Calculated properties

O substituting for N at the 180° domain wall on (11-20) in wurtzite AlN, armchair inversion domain boundary, defect charge state +1, one defect per 107 Å² of wall area, wall kept planar as it moves / PBEsol on r2SCAN+rVV10 geometries (remark: not checked against measurements) / barrier for the same area of wall without the defect 1.873 eV
hydroxylated m-HfO2(-111) slab with 2.3 singly coordinated and 2.3 bridge-bonded OH groups per nm² of surface, Al atom (bonded to O and 2 C, and to 2 O of the surface) of intact adsorbed AlMe2(OiPr), at a coverage of 0.76/nm² / HSE06 ΔSCF on r2SCAN+rVV10 geometries (remark: not checked against measurements) / core-level Al 2p3/2 binding-energy shift (relative to Al bonded to O and 2 C in gaseous AlMe2(OiPr)) -1.18 eV
Ni lattice diffusion in face-centred cubic Cu / r²SCAN (remark: this method missed its lab check) / energy of the substitutional Ni above the most stable state of Ni there 0.00 eV / energy of the pair of substitutional Ni and a vacancy on Cu sites above the most stable state of Ni there 1.14 eV
H_i in an a-SiO2 stack between TaN(001) electrodes with 4.0 O/nm² in excess, 8.2 Å off the electrode's outermost plane at interface 1, located in a-SiO2, 8.0×10¹³ per cm² / HSE06 (remark: one site in one model) / number of Bader electrons that the electrode gains from the defect -0.64 / length of the H atom's shortest bond, to Si 1.47 Å / Bader charge of the H atom -0.68 e
gas-phase reaction Co(CO)2(NO)(N2) → Co(CO)2(NO) + N2 / r2SCAN-D4//PBE0-D3(BJ) (remark: this method missed its lab check; the functionals disagree widely; the program warned about an electronic state) / bond dissociation enthalpy at 298 K 88.9 kJ/mol
surface reaction NHN_ads → N2_ads + H_ads on TiN(100), N/Ti termination / rev-vdW-DF2 (remark: not checked against measurements) / reaction energy (each species adsorbed separately) -0.43 eV
the reaction SiCl3N(CH3)2* → N(CH3)2* + SiCl3* on Si/Ti-terminated C54-TiSi2(131) (axes a < b < c) / optB88-vdW//rev-vdW-DF2 (remark: the same calculation in rev-vdW-DF2 missed its lab check; only an estimate, as no saddle converged; further bonds break past the saddle) / activation barrier from the adsorbed reactant 0.93 eV / energy of the transition state relative to the gas-phase reactant -0.38 eV
amorphous InGaZnO4 of low density (4.75 g/cm³), O atom (neighbours Ga at 1.90 Å (which has 4 O), Zn at 2.00 Å (4 O), In at 2.21 Å (5 O), In at 2.51 Å (5 O); 2.5 Å from the defect) at interstitial H (charge -1; as H on metal; nearest metals Ga at 1.6 Å, Ga at 2.0 Å, Ga at 2.8 Å, Zn at 3.3 Å and In at 3.4 Å) / r²SCAN (remark: such values missed their lab check; a learned potential made the glass; usually not the lowest form at this charge) / quadrupole coupling C_Q of ¹⁷O 3.28 MHz / field-gradient asymmetry η 0.70